DFT results

| formula | system | theory | remark | result |
|---|---|---|---|---|
| amorphous In-Ga oxide (In:Ga = 1:5) | O atom (bonded to 3 Ga; 3.14 Å from the defect) at an O vacancy (charge +2; the missing O was bonded to 1 In and 2 Ga; nearest metals Ga at 2.5 Å, In at 2.7 Å, In at 3.4 Å, Ga at 3.6 Å and Ga at 3.7 Å) | HSE06 on r2SCAN geometries | such values missed their lab check; a learned potential made the glass; includes a lasting rearrangement of the glass | ¹⁷O quadrupole coupling C_Q (eQV_zz/h) 6.37 MHz |
| amorphous In-Zn oxide (In:Zn = 1:3) | O atom (bonded to 2 In and 2 Zn at 2.03 to 2.28 Å), defect-free, quenched sample 6 | HSE06 on r2SCAN geometries | such values missed their lab check; a learned potential made the glass | ¹⁷O quadrupole coupling C_Q (eQV_zz/h) 2.49 MHz |
| amorphous 2:3:1 indium-gallium-zinc oxide | O atom (bonded to 1 In, 1 Ga and 2 Zn; 3.19 Å from the defect) at interstitial H (charge -1; as a hydroxyl; nearest metals Ga at 2.4 Å, Ga at 2.8 Å, Zn at 2.8 Å, In at 2.9 Å and In at 3.1 Å) | HSE06 on r2SCAN geometries | such values missed their lab check; a learned potential made the glass; it may ionize in a larger cell; metals trap two of the electrons, and in HSE06 such forms are almost never as stable as charge +1; includes a lasting rearrangement of the glass | ¹⁷O quadrupole coupling C_Q (eQV_zz/h) -5.09 MHz |
| indium zinc oxide (amorphous, 2 In per 1 Zn) | O atom (of a hydroxyl; neighbours In at 2.23 Å (which has 5 O), In at 2.25 Å (5 O), In at 2.29 Å (6 O); H at 0.993 Å; 0.99 Å from the defect) at interstitial H (charge +1; as a hydroxyl; nearest metals Zn at 2.3 Å, In at 2.6 Å, In at 2.7 Å, In at 2.8 Å and In at 3.0 Å) | r2SCAN meta-GGA | such values missed their lab check; a learned potential made the glass | ¹⁷O quadrupole coupling C_Q (eQV_zz/h) -4.88 MHz; asymmetry parameter of the nuclear quadrupole interaction 0.25 |
| gallium zinc oxide (amorphous, 1 Ga per 2 Zn) | O atom (neighbours Ga at 1.83 Å (which has 4 O), Ga at 1.95 Å (5 O), Zn at 2.14 Å (4 O), Zn at 2.37 Å (5 O); 2.97 Å from the defect) at an O vacancy (charge +2; the missing O was bonded to 2 Ga and 1 Zn; nearest metals Zn at 2.8 Å, Ga at 2.9 Å, Ga at 3.0 Å, Zn at 3.0 Å and Ga at 3.3 Å) | r2SCAN meta-GGA | such values missed their lab check; a learned potential made the glass; includes a lasting rearrangement of the glass; the sign means little, as η is near 1 | ¹⁷O quadrupole coupling C_Q (eQV_zz/h) -3.19 MHz; asymmetry parameter of the nuclear quadrupole interaction 0.95 |
| indium gallium oxide (amorphous, 2 In per 1 Ga) | O atom (bonded to 2 In and 2 Ga at 1.87 to 2.33 Å), defect-free, quenched sample 4 | HSE06 on r2SCAN geometries | such values missed their lab check; a learned potential made the glass | ¹⁷O quadrupole coupling C_Q (eQV_zz/h) -2.65 MHz |
| indium gallium oxide (amorphous, 1 In per 2 Ga) | O atom (bonded to 1 In and 2 Ga at 1.84 to 2.22 Å), defect-free, quenched sample 6 | HSE06 on r2SCAN geometries | such values missed their lab check; a learned potential made the glass | ¹⁷O quadrupole coupling C_Q (eQV_zz/h) 4.89 MHz |
| amorphous In-Ga-Zn oxide (In:Ga:Zn = 1:4:1) | O atom (bonded to 1 In and 2 Ga; 3.70 Å from the defect) at interstitial H (charge -1; as a hydroxyl; nearest metals Ga at 2.5 Å, Ga at 2.6 Å, In at 2.8 Å, Ga at 2.8 Å and Ga at 3.6 Å) | HSE06 on r2SCAN geometries | such values missed their lab check; a learned potential made the glass; metals trap two of the electrons, and in HSE06 such forms are almost never as stable as charge +1 | ¹⁷O quadrupole coupling C_Q (eQV_zz/h) 3.60 MHz |
| amorphous 1:1:4 indium-gallium-zinc oxide | O atom (neighbours Zn at 1.96 Å (which has 4 O), In at 2.09 Å (4 O), In at 2.12 Å (4 O), Zn at 2.45 Å (4 O); 2.56 Å from the defect) at an O vacancy holding one H (charge +1; as H on metal; the missing O was bonded to 1 In, 1 Ga and 2 Zn; nearest metals Ga at 1.8 Å, Zn at 2.0 Å, In at 2.5 Å, Zn at 2.6 Å and Ga at 3.2 Å) | r2SCAN meta-GGA | such values missed their lab check; a learned potential made the glass | ¹⁷O quadrupole coupling C_Q (eQV_zz/h) -3.48 MHz; asymmetry parameter of the nuclear quadrupole interaction 0.66 |
| indium zinc oxide (amorphous, 5 In per 1 Zn) | O atom (bonded to 2 In and 1 Zn at 1.89 to 2.12 Å), defect-free, quenched sample 5 | HSE06 on r2SCAN geometries | such values missed their lab check; a learned potential made the glass | ¹⁷O quadrupole coupling C_Q (eQV_zz/h) 5.31 MHz |
| gallium zinc oxide (amorphous, 2 Ga per 1 Zn) | O atom (bonded to 3 Ga; 2.85 Å from the defect) at interstitial H (charge +1; as a hydroxyl; nearest metals Zn at 2.4 Å, Ga at 2.5 Å, Ga at 2.8 Å, Ga at 2.8 Å and Ga at 2.9 Å) | LAK on r2SCAN geometries | such values missed their lab check; a learned potential made the glass; includes a lasting rearrangement of the glass | ¹⁷O quadrupole coupling C_Q (eQV_zz/h) 5.16 MHz |
| gallium zinc oxide (amorphous, 5 Ga per 1 Zn) | O atom (bonded to 3 Ga; 3.44 Å from the defect) at interstitial H (charge -1; as a hydroxyl; nearest metals Zn at 2.5 Å, Ga at 2.5 Å, Ga at 2.6 Å, Ga at 2.6 Å and Ga at 2.8 Å) | r2SCAN meta-GGA | such values missed their lab check; a learned potential made the glass; metals trap two of the electrons | ¹⁷O quadrupole coupling C_Q (eQV_zz/h) 4.49 MHz; asymmetry parameter of the nuclear quadrupole interaction 0.69 |
| amorphous 1:1:2 indium-gallium-zinc oxide | O atom (bonded to 4 Zn at 1.94 to 2.06 Å), defect-free, quenched sample 7 | r2SCAN meta-GGA | such values missed their lab check; a learned potential made the glass | ¹⁷O quadrupole coupling C_Q (eQV_zz/h) 2.92 MHz; asymmetry parameter of the nuclear quadrupole interaction 0.78 |
| indium gallium oxide (amorphous, 3 In per 1 Ga) | O atom (bonded to 3 In and 1 Ga at 1.93 to 2.46 Å), defect-free, quenched sample 6 | HSE06 on r2SCAN geometries | such values missed their lab check; a learned potential made the glass; the sign means little, as η is near 1 | ¹⁷O quadrupole coupling C_Q (eQV_zz/h) -3.11 MHz |
| indium zinc oxide (amorphous, 1 In per 5 Zn) | O atom (bonded to 4 Zn; 3.23 Å from the defect) at interstitial H (charge -1; as H on metal; nearest metals Zn at 1.6 Å, Zn at 1.7 Å, Zn at 2.9 Å, Zn at 3.2 Å and Zn at 3.2 Å) | r2SCAN meta-GGA | such values missed their lab check; a learned potential made the glass; usually not the lowest form at this charge; includes a lasting rearrangement of the glass | ¹⁷O quadrupole coupling C_Q (eQV_zz/h) -2.36 MHz; asymmetry parameter of the nuclear quadrupole interaction 0.71 |
| amorphous 5:1:6 indium-gallium-zinc oxide | O atom (bonded to 2 In and 2 Zn; 2.21 Å from the defect) at an O vacancy (charge +2; the missing O was bonded to 2 In and 2 Zn; nearest metals Zn at 2.1 Å, In at 2.2 Å, In at 2.3 Å, Zn at 2.4 Å and Zn at 3.2 Å) | LAK on r2SCAN geometries | such values missed their lab check; a learned potential made the glass | ¹⁷O quadrupole coupling C_Q (eQV_zz/h) 3.48 MHz |
| amorphous Ga-Zn oxide (Ga:Zn = 1:1) | O atom (bonded to 2 Ga and 2 Zn; 3.92 Å from the defect) at an O vacancy holding two H (charge 0; as two H on metals; the missing O was bonded to 2 Ga and 1 Zn; nearest metals Ga at 1.8 Å, Ga at 1.9 Å, Zn at 2.4 Å, Zn at 2.6 Å and Ga at 3.4 Å) | HSE06 on r2SCAN geometries | such values missed their lab check; a learned potential made the glass; includes a lasting rearrangement of the glass; the sign means little, as η is near 1 | ¹⁷O quadrupole coupling C_Q (eQV_zz/h) -3.04 MHz |
| amorphous 3:2:1 indium-gallium-zinc oxide | O atom (bonded to 2 Ga and 1 Zn at 1.82 to 1.98 Å), defect-free, quenched sample 6 | r2SCAN meta-GGA | such values missed their lab check; a learned potential made the glass | ¹⁷O quadrupole coupling C_Q (eQV_zz/h) 5.02 MHz; asymmetry parameter of the nuclear quadrupole interaction 0.52 |
| amorphous 2:1:3 indium-gallium-zinc oxide | O atom (bonded to 3 In and 1 Ga; 3.41 Å from the defect) at an O vacancy (charge +2; the missing O was bonded to 2 In and 1 Zn; nearest metals Zn at 2.4 Å, Zn at 2.6 Å, In at 2.7 Å, In at 3.0 Å and In at 3.1 Å) | r2SCAN meta-GGA | such values missed their lab check; a learned potential made the glass | ¹⁷O quadrupole coupling C_Q (eQV_zz/h) 2.05 MHz; asymmetry parameter of the nuclear quadrupole interaction 0.77 |
| amorphous Ga-Zn oxide (Ga:Zn = 1:5) | O atom (bonded to 4 Zn; 3.17 Å from the defect) at an O vacancy (charge 0; the missing O was bonded to 1 Ga and 3 Zn; nearest metals Zn at 1.4 Å, Zn at 1.8 Å, Zn at 1.9 Å, Ga at 3.0 Å and Zn at 3.4 Å) | r2SCAN meta-GGA | such values missed their lab check; a learned potential made the glass; includes a lasting rearrangement of the glass | ¹⁷O quadrupole coupling C_Q (eQV_zz/h) -1.60 MHz; asymmetry parameter of the nuclear quadrupole interaction 0.28 |
| amorphous In-Zn oxide (In:Zn = 1:1) | O atom (bonded to 2 In and 2 Zn; 3.95 Å from the defect) at interstitial H (charge -1; as H on metal; nearest metals Zn at 1.7 Å, In at 1.9 Å, Zn at 2.9 Å, Zn at 3.3 Å and Zn at 3.4 Å) | r2SCAN meta-GGA | such values missed their lab check; a learned potential made the glass; usually not the lowest form at this charge; includes a lasting rearrangement of the glass | ¹⁷O quadrupole coupling C_Q (eQV_zz/h) 1.25 MHz; asymmetry parameter of the nuclear quadrupole interaction 0.76 |
| indium zinc oxide (amorphous, 1 In per 2 Zn) | O atom (bonded to 4 Zn; 3.90 Å from the defect) at interstitial H (charge -1; as H on metal; nearest metals In at 1.9 Å, Zn at 2.0 Å, In at 2.2 Å, In at 3.2 Å and In at 3.2 Å) | r2SCAN meta-GGA | such values missed their lab check; a learned potential made the glass; usually not the lowest form at this charge | ¹⁷O quadrupole coupling C_Q (eQV_zz/h) -3.94 MHz; asymmetry parameter of the nuclear quadrupole interaction 0.53 |